DFT results

Task: estimate the r²SCAN+rVV10 result for Co_6 on TiN(111) with the next N plane completely substituted by O (energetically preferred flat adsorption geometry) (remark: an idealized termination).
Answer: shortest Co-Co distance within the cluster 2.23 Å, shortest distance to a surface O atom 1.92 Å, net Bader charge on the cluster 2.32 e, net Hirshfeld spin moment on the cluster 14.2 μB and adhesion energy against the free cluster frozen in this shape (positive if bound) 6.15 eV

Task: estimate the r²SCAN+rVV10 result for Co4 cluster adsorbed on clean TiC(100) (energetically preferred flat adsorption geometry).
Answer: shortest Co-Co distance within the cluster 2.20 Å, shortest distance to a surface C atom 1.84 Å, net Bader charge on the cluster 0.45 e, net Hirshfeld spin moment on the cluster 7.6 μB and adhesion energy against the free cluster frozen in this shape (positive if bound) 8.52 eV

Q: What does r²SCAN+rVV10 give for a 3-atom Co cluster on Si(100)-(2×1), with one H on each dimer atom (lowest form found, including any reaction with the surface) (remark: an atom lies within the surface; it reacts with the surface, and a lower structure may well be missing)?
A: The shortest Co-Co distance within the cluster is 2.66 Å, the shortest distance to a surface Si atom is 2.19 Å, the net Bader charge on the cluster is -0.88 e, the net Hirshfeld spin moment on the cluster is 2.9 μB and the adhesion energy against the free cluster frozen in this shape (positive if bound) is 8.13 eV.

Task: estimate the r²SCAN+rVV10 result for Co_5 cluster supported on a WSe2 monolayer (energetically preferred flat adsorption geometry).
Answer: shortest Co-Co distance within the cluster 2.31 Å, shortest distance to a surface Se atom 2.39 Å, net Bader charge on the cluster 0.61 e, net Hirshfeld spin moment on the cluster 10.8 μB and adhesion energy against the free cluster frozen in this shape (positive if bound) 2.90 eV

Task: estimate the PBEsol result for a 4-atom Co cluster on bare β-Mo2N(001) (lowest flat-lying form).
Answer: shortest Co-Co distance within the cluster 2.34 Å, shortest distance to a surface N atom 1.83 Å, net Bader charge on the cluster -0.41 e, net Hirshfeld spin moment on the cluster 5.0 μB and adhesion energy against the free cluster frozen in this shape (positive if bound) 10.78 eV

Q: What does r²SCAN+rVV10 give for Co5 cluster on Pt(111) (energetically best mounded or standing shape)?
A: The shortest Co-Co distance within the cluster is 2.19 Å, the shortest distance to a surface Pt atom is 2.48 Å, the net Bader charge on the cluster is 1.63 e, the net Hirshfeld spin moment on the cluster is 11.1 μB and the adhesion energy against the free cluster frozen in this shape (positive if bound) is 11.08 eV.

Q: What does r²SCAN+rVV10 give for a 3-atom Co cluster on monolayer 1T-SnS2 (lowest form found, including any reaction with the surface) (remark: an atom lies within the surface; it reacts with the surface, and a lower structure may well be missing; its magnetic state differs between methods)?
A: The shortest Co-Co distance within the cluster is 2.41 Å, the shortest distance to a surface S atom is 2.21 Å, the net Bader charge on the cluster is 1.46 e, the net Hirshfeld spin moment on the cluster is 4.5 μB and the adhesion energy against the free cluster frozen in this shape (positive if bound) is 9.41 eV.

Q: What does r²SCAN+rVV10 give for Co_6 cluster supported on a WS2 monolayer (energetically preferred flat adsorption geometry)?
A: The shortest Co-Co distance within the cluster is 2.33 Å, the shortest distance to a surface S atom is 2.20 Å, the net Bader charge on the cluster is 1.05 e, the net Hirshfeld spin moment on the cluster is 12.0 μB and the adhesion energy against the free cluster frozen in this shape (positive if bound) is 4.37 eV.